trigonal RbTlNpBr$_6$ in P-31c, no. 163 / r²SCAN+U / magnetic moment on the neptunium atom 2.99 μB
rhombohedral Mg$_{16}$FeAl$_{12}$ in R3m, no. 160 / r²SCAN / magnetic moment on the iron atom 2.73 μB
rhombohedral YbPu(BO$_3$)$_2$ in R-3, no. 148 / r²SCAN+U / magnetic moment on the ytterbium atom -0.71 μB / magnetic moment on the plutonium atom 4.25 μB
monoclinic K$_2$SrNpO$_4$ in P2/m, no. 10 / r²SCAN+U / magnetic moment on the neptunium atom 2.59 μB
CeMg2H7 in P41212 / r²SCAN / magnetic moment on the cerium atom 0.92 μB
hexagonal Ti$_2$CoGa$_3$ in P6$_3$/mmc, no. 194 / r²SCAN / magnetic moment on the titanium atom 0.78 μB / magnetic moment on the cobalt atom 1.00 μB / magnetic moment on the gallium atom -0.04 μB
triclinic Cu$_2$CrCl$_6$ in P-1, no. 2 / r²SCAN+U+rVV10 / magnetic moment on the copper atom -0.34 μB / magnetic moment on the chromium atom 2.75 μB
K2BaPuF8 in I-4m2 / r²SCAN / magnetic moment on the plutonium atom 3.61 μB
tetragonal Co$_2$MnSn in P4/mmm, no. 123 / r²SCAN / magnetic moment on the cobalt atom 1.03 μB / magnetic moment on the manganese atom 3.43 μB / magnetic moment on the tin atom -0.07 μB [measured: Co2MnSn (L2_1, Fm-3m): ordered moment 0.75 μB (for Co), ordered moment 3.6 μB (for Mn)]
Ti2PdAl3 in P63/mmc / r²SCAN / magnetic moment on the titanium atom 1.00 μB / magnetic moment on the palladium atom 0.09 μB
rhombohedral Li$_5$Ce$_3$S$_8$ in R-3m, no. 166 / r²SCAN / magnetic moment on the cerium atom 0.39 μB
tetragonal WPd$_{12}$Sn$_3$ in P4/mmm, no. 123 / r²SCAN / magnetic moment on the tungsten atom 0.60 μB
Sc9InAl2 in P4/mmm / r²SCAN / magnetic moment on the indium atom -0.07 μB / magnetic moment on the aluminum atom -0.06 μB
hexagonal LaY$_5$Al$_3$ in P-62m, no. 189 / r²SCAN / magnetic moment on the lanthanum atom 0.20 μB
D022 Mn$_3$Ge / r²SCAN / magnetic moment on the germanium atom -0.08 μB
orthorhombic FePdPt$_{14}$ in Amm2, no. 38 / r²SCAN / magnetic moment on the iron atom 3.59 μB / magnetic moment on the palladium atom 0.36 μB